Calculated properties

- wurtzite gallium(III) nitride, Be incorporated on the Ga sublattice complexed with Fe incorporated on the Ga sublattice, ground-state configuration in each charge state: DD-r2SCAN (remark: not checked against measurements) lowest principal elastic dipole moment at charge -1 and E$_{F}$ = E$_{v}$ (positive sign: defect expands the lattice) -8.2 eV, second-largest principal value of the elastic dipole tensor P$_{ij}$ at q = -1 with the Fermi level at the valence band edge (positive sign for expansion) -7.9 eV, largest principal value of the elastic dipole tensor in charge state -1 with the Fermi level at the VBM (positive for lattice expansion) -5.6 eV